Computed values

## ScAuO3 (Cmmm), neutral Au vacancy (site 2 of 2), 30-atom cell
DFT (r2SCAN) results
cell spin magnetic moment: 1 Bohr magnetons
largest atomic spin magnetic moment: 0.515 Bohr magnetons

## CaGa$_{4}$NiPd$_{2}$ (R-3m, #166), (10-10)-oriented surface, 4.8 Å film
DFT (PBEsol) results
WF: 4.13 eV

## C$_{2}$InV$_{5}$ (Immm, #71)
hybrid DFT (HSE06) results
average volume per atom: 11.8 Å³ per atom

## CaGe$_{2}$PdPt (I-4m2, #119)
r2SCAN+SOC results
density of states within about 0.2 eV of the Fermi energy: 0.489 states/eV per atom

## IMg$_{2}$Pb$_{4}$Se$_{5}$ (P2/m, #10), close pair
DFT (PBEsol) results
remark: doubtful: the cells may differ in a second way, such as a distortion that only some of them made, so their differences needn't come from the stated change
pair interaction energy E$_{int}$ (negative values indicate attraction): -0.081 eV

## BaCrCuTe$_{3}$ (P2$_{1}$/m, #11)
SevenNet-0 (machine-learned potential) results
VRH shear modulus G: 14.00 GPa
Young's modulus (Voigt–Reuss–Hill average): 37.30 GPa
Poisson's ratio (Hill): 0.332
polycrystalline longitudinal sound velocity: 3.017 km s⁻¹
speed of sound (shear waves, polycrystal): 1.514 km s⁻¹
Θ$_{D}$ (elastic): 164.9 K

## Cu$_{2}$HfSe$_{3}$ (P2$_{1}$/m, #11)
mBEEF results
remark: doubtful: it includes the strain energy of another functional's geometry
formation energy: -0.74 eV atom⁻¹

## Ag$_{3}$BiSe$_{4}$ (Pmn2$_{1}$, #31), Cl on the Se site (site 1 of 3), 1 in 16
OFR2 results
density of states within about 0.4 eV of the Fermi energy: 0.548 states/eV per atom

## BaP$_{2}$SrZn (Cmc2$_{1}$, #36), (010)-oriented surface, 8.3 Å film
BLYP results
E$_{vac}$ − E$_{CBM}$: 0.62 eV

## Ba$_{4}$IrO$_{6}$ (R-3c, #167), In on the Ir site, 1 in 4
DFT (PBEsol) results
energy of substitution: -1.80 eV

## Al$_{3}$Hf$_{2}$Rh (R-3m, #166)
TPSS results
remark: doubtful: it includes the strain energy of another functional's geometry
formation energy: -0.68 eV atom⁻¹

## BaGa3 (P63/mmc)
r2SCAN+D3(BJ) results
remark: doubtful: it includes the strain energy of another functional's geometry
formation energy: -0.43 eV atom⁻¹

## AsCu$_{3}$S$_{4}$ (P-43m, #215), vanadium on the As site, 1 in 4
hybrid DFT (HSE06) results
remark: doubtful: the average over energy may be far from the value at the Fermi level itself, and can even change the other way
density of states within about 0.4 eV of the Fermi energy: 0.028 states/eV per atom

## TaNiAl2 (P4/mmm), (110) surface, 4.0 Å film
DFT (r2SCAN) results
avg. NN distance r$_{NN}$: 2.502 Å
film thickness t from the outermost nuclear positions: 2.057 Å
shortest interatomic distance: 2.436 Å

## Rh$_{2}$SnY (I4/mmm, #139)
hybrid DFT (HSE06) results
calculated E$_{gap}$: 0.00 eV

## tetragonal O$_{3}$SrTi (I4/mcm, #140), Co on the Ti site, 1 in 8
DFT (PBEsol) results
remark: doubtful
energy of substitution: 7.39 eV